Computed values

We ran r2SCAN meta-GGA on a single quintuple layer of In2Se2Te in the α-In2Se3 type with Se-In-Se-In-Te atomic sheets from the bottom (relative to the polar form with its fourfold metal at the bottom, polarity-reversed form, own relaxed lattice) (remark: not checked against measurements) and found that its energy relative to the polar phase is -4.25 meV per 5-atom cell.

We ran r²SCAN+rVV10 on a single Co adatom on Cu(111) with 0.25 ML Ti substituted into the top layer (remark: not checked against measurements; the adatom is metastable, as it's lower once it enters or rearranges the surface; functionals disagree on its spin; the added element's arrangement is assumed) and found that its Ed (hopping, easiest direction) is 0.187 eV and its activation energy for adatom exchange with a surface atom is 0.656 eV.

We ran RPBE + transition-state theory with a kT/h prefactor on V_O near the interface of orthorhombic Hf0.5Zr0.5O2 with its (100) face on amorphous Al2O3 (0.8 Å into the orthorhombic Hf0.5Zr0.5O2 from interface 1, total charge 0, reaction: the O vacancy + H2 → 2 H on its cations) (remark: one path at one site in one model; the bonds that change differ from those named; a carrier stays in the bands, so the reacting atoms have another charge; not checked against measurements) and found that its log10 kr (s⁻¹, ZPE-corrected, T = 125 °C) is 7.1 and its log10 kr (s⁻¹, ZPE-corrected, T = 400 °C) is 9.7.

When the ligand transfer F* + TiCl4 → Cl* + TiFCl3, which hands Cl to the added Zn atom (originally bonded to 5 F) on ZnF2(110) carrying one additional ZnF2 formula unit (cell area 1.65 nm²) is calculated with r²SCAN+rVV10 (remark: the saddle may be that of another motion), the Cl-Zn separation at the saddle point (bond formed in the reaction) is 2.11 Å, the Ti-F separation at the saddle point (bond formed in the reaction) is 1.80 Å, the titanium-chlorine distance in the transition-state geometry, for the bond that breaks is 4.15 Å, the F-Zn interatomic distance at the saddle point, shorter of two bonds the reaction breaks is 2.25 Å, the F-Zn distance at the transition state, a bond that the reaction breaks, longer of two is 2.81 Å and the ω_imag at the TS, lower bound on its absolute value is 24 cm^-1.

We ran PBEsol on r²SCAN geometries on Ta diffusion by exchange with a vacancy in niobium(III) nitride (NbN) (P-6m2) (substitutional on the Nb site, paired with V_Nb) (remark: the same calculation in r2SCAN missed its lab check) and found that its Q at fixed vacancy concentration is 3.18 eV.

When Pb substituting for Mg in magnesium monoxide (MgO) (+2 charge state, 1 × 10²⁰ defects per cm³, excluding phonon scattering by free carriers) is calculated with r²SCAN + T-matrix and Boltzmann transport (remark: this method missed its lab check on dopants that give free carriers; the defect's scattering is probably a little low), the average rate of phonon scattering by defects at 2 THz is 8.4 ns⁻¹, the average rate of phonon scattering by defects at 3 THz is 150 ns⁻¹, the average rate of phonon scattering by defects at 4 THz is 450 ns⁻¹, the average rate of phonon scattering by defects at 6 THz is 94 ns⁻¹, the average rate of phonon scattering by defects at 8 THz is 94 ns⁻¹ and the average rate of phonon scattering by defects at 12 THz is 210 ns⁻¹.

When HfOsGe (P-62m) is calculated with r2SCAN meta-GGA (remark: not checked against measurements; the lattice has imaginary phonons at 295 K in one or more functionals), the Ge s-state weight in the summed PDOS at EF is 1 %, the PDOS_Ge-p(EF)/ΣPDOS(EF) is 14 % and the Ge d contribution to the projected density of states at the Fermi level is 1 %.

We ran TASK on r²SCAN geometries on AlP (F-43m) with Te on 3.12% of the P sites (7.6×10²⁰ cm⁻³) (periodic array of neutral dopants, at the undoped r2SCAN lattice, no spin-orbit coupling) (remark: the same calculation in HSE06 missed its lab check) and found that its electron conductivity effective mass is 0.390 m_e and its unscreened plasma frequency is 1.64 eV.

We ran r2SCAN meta-GGA on an O atom (bonded to 2 In and 2 Zn; 2.99 Å from the defect) at an O vacancy (charge +2; the missing O was bonded to 1 In and 3 Zn; nearest metals Zn at 2.2 Å, Zn at 2.4 Å, Zn at 2.4 Å, In at 2.6 Å and Zn at 3.1 Å) in amorphous indium-zinc oxide (1:3 In:Zn) (remark: such values missed their lab check; a learned potential made the glass) and found that its ¹⁷O C_Q is -2.85 MHz and its asymmetry parameter of the nuclear quadrupole interaction is 0.25.

When an O atom (neighbours In at 2.10 Å (which has 6 O), In at 2.13 Å (6 O), In at 2.18 Å (5 O), In at 2.39 Å (4 O); 3.07 Å from the defect) at an O vacancy (charge 0; the missing O was bonded to 4 In; nearest metals In at 1.9 Å, In at 2.2 Å, In at 2.3 Å, In at 2.7 Å and In at 3.9 Å) in amorphous In-Ga-Zn-O (In:Ga:Zn = 4:1:1) is calculated with r²SCAN ΔSCF (remark: not checked against measurements; a learned potential made the glass), the O 1s XPS binding energy shift vs. the mean over O atoms in the defect-free film is -0.47 eV.

We ran PBE0-D3(BJ)/SMD//B3LYP-D4 on Sn–O bond cleavage in Sn(OH)3-OSn(OH)3 (a cluster model of SnO2) by H2PO4⁻ in aqueous solution (3 extra explicit H2O, [etchant] = 1 M, incoming ligand coordinates to the metal first) (remark: this method missed its lab check; no saddle was found, so a constrained structure stands in for it; includes the metal's uptake of water; the metal may hold too few waters; forms with a further bridge, which can be much lower, were left out) and found that its Gibbs free energy of TS2 (Sn–O bond cleavage) relative to the separated reactants at 25 °C is -71.2 kJ/mol.

When an O atom (neighbours Zn at 1.92 Å (which has 4 O), Zn at 2.00 Å (5 O), In at 2.02 Å (4 O); 2.41 Å from the defect) at an O vacancy with one H 2.9 Å away (charge -1; as H on metal; the missing O was bonded to 1 Ga and 2 Zn; the metals nearest to the vacant site are Ga at 1.5 Å, Zn at 1.7 Å, Zn at 1.8 Å, Zn at 2.7 Å and Ga at 3.3 Å) in amorphous In-Ga-Zn-O (In:Ga:Zn = 1:3:6) is calculated with r2SCAN meta-GGA (remark: not checked against measurements; a learned potential made the glass; metals trap two of the electrons, and in HSE06 such forms are almost never as stable as charge +1; without the cell's charged background, about 0.2 eV higher per unit of positive charge; with the core hole its sign may differ), the O 1s XPS binding energy shift (initial-state approximation) referenced to the mean of all O sites in the defect-free film is -0.40 eV and the initial-state O 1s core-level binding energy shift relative to the same atom in the defect-free structure is -0.87 eV.